(0001) surface of β-Si$_{3}$N$_{4}$ with NH$_{2}$ and NH coverages of 6.0 and 6.0 nm⁻², surface Si atom (bonded to 3 N, and to O of the adsorbate; 1.5 Å below the adsorbate-free surface's top heavy atom) beside reacted O3 (split into O2 (on Si) and H2NO (with NH2 from the slab, with no bond to the surface)), coverage 0.67 per nm²
functional: r2SCAN on r2SCAN+rVV10 geometries
remark: other products may be lower
ground-state Bader charge of Si: 3.10 e
Bader atomic charge q(Si) in the core-hole final state, hole charge counted: 3.12 e

pristine p(2×2)-reconstructed Si(100) with buckled dimers, surface Si atom (bonded to 3 Si, and to C of the adsorbate; 0.5 Å below the adsorbate-free surface's top heavy atom) beside intact adsorbed Cr(CO)6, coverage 0.85 per nm²
functional: r2SCAN on r2SCAN+rVV10 geometries
ground-state Bader charge of Si: 0.44 e
Bader atomic charge q(Si) in the core-hole final state, hole charge counted: -0.86 e

dried amorphous SiO2, with strained, exposed Si and 1.4 free OH per nm², surface Si atom (bonded to 4 O, and to N of the adsorbate; 1.5 Å below the adsorbate-free surface's top heavy atom) beside intact adsorbed NMe3, coverage 0.69 per nm²
functional: r2SCAN on r2SCAN+rVV10 geometries
remark: one small patch, and a learned potential made the glass; the surface is metastable, as it has a lower form
ground-state Bader charge of Si: 3.20 e
Bader atomic charge q(Si) in the core-hole final state, hole charge counted: 3.23 e

clean CoSi$_{2}$(111) surface with Si–Co–Si trilayer termination, surface Si atom (bonded to 3 Co and 3 Si, and to O of the adsorbate; 0.1 Å below the adsorbate-free surface's top heavy atom) beside intact adsorbed Mo(CO)6, coverage 0.91 per nm²
functional: r2SCAN on r2SCAN+rVV10 geometries
remark: at best metastable, as a reacted form is lower
ground-state Bader charge of Si: 1.13 e
Bader atomic charge q(Si) in the core-hole final state, hole charge counted: 0.24 e